Calculated properties

Calculations on TiNiSn (Pnma) with r²SCAN yield a DOS at the Fermi level (SOC included) of 0.69 per eV per atom.
Calculations on hexagonal In3 Mg3 Pd1 Pt2 (No. 189) with r²SCAN yield a DOS at the Fermi level (SOC included) of 0.32 per eV per atom.
Calculations on orthorhombic Ba3 Pd2 Sn7 (No. 65) with r²SCAN yield a DOS at the Fermi level (SOC included) of 0.53 per eV per atom.
Calculations on Hf3Re2Tl (P4/mmm) with r²SCAN yield a DOS at the Fermi level (SOC included) of 0.46 per eV per atom.
With r²SCAN, we obtain for tetragonal Ge1 Ni4 Sb3 Y2 (No. 115) a DOS at the Fermi level (SOC included) of 0.45 per eV per atom.
With r²SCAN, we obtain for orthorhombic Al9 Ir3 Zr2 (No. 63) a DOS at the Fermi level (SOC included) of 0.11 per eV per atom and an E<sub>coh</sub> (SOC) of 5.36 eV/atom.
With r²SCAN, we obtain for monoclinic Au2 Pt1 Sb2 Sn2 (No. 12) a DOS at the Fermi level (SOC included) of 0.44 per eV per atom.
Calculations on cubic Hf1 Mn4 Mo1 (No. 216) with r²SCAN yield a DOS at the Fermi level (SOC included) of 0.66 per eV per atom.
With r²SCAN, we obtain for monoclinic As2 Pd6 Sb1 (No. 12) a DOS at the Fermi level (SOC included) of 0.43 per eV per atom.
Calculations on triclinic Au2 Nb1 Pd4 (No. 1) with r²SCAN yield a DOS at the Fermi level (SOC included) of 0.53 per eV per atom.
Calculations on Ti4C2BiAs (P-6m2) with r²SCAN yield a DOS at the Fermi level (SOC included) of 0.52 per eV per atom.
Calculations on trigonal Ag1 Au2 (No. 164) with r²SCAN yield a DOS at the Fermi level (SOC included) of 0.28 per eV per atom.
Calculations on tetragonal Cr1 Mn1 Pt14 (No. 123) with r²SCAN yield a DOS at the Fermi level (SOC included) of 1.16 per eV per atom and an E<sub>coh</sub> (SOC) of 5.13 eV/atom.
With r²SCAN, we obtain for orthorhombic N1 Sb1 Ti3 (No. 63) a DOS at the Fermi level (SOC included) of 0.76 per eV per atom.
With r²SCAN+rVV10, we obtain for trigonal Bi3 La1 Y2 (No. 164) a DOS at the Fermi level (SOC included) of 0.16 per eV per atom.
Calculations on orthorhombic Hf1 Pt2 Zn1 (No. 59) with r²SCAN yield a DOS at the Fermi level (SOC included) of 0.31 per eV per atom and an E<sub>coh</sub> (SOC) of 5.42 eV/atom.